| compound | symmetry | method | result |
|---|---|---|---|
| La-Co compound LaCo₂ | R3m | r2SCAN | volumetric mass density 8.49 g/cm^3; energy of cohesion 4.39 eV/atom; density of states at the Fermi level 0.53 per eV per atom |
| cobalt beryllium silicide Co₂BeSi | Fm3̄m | r2SCAN | volumetric mass density 6.88 g/cm^3; density of states at the Fermi level 0.32 per eV per atom |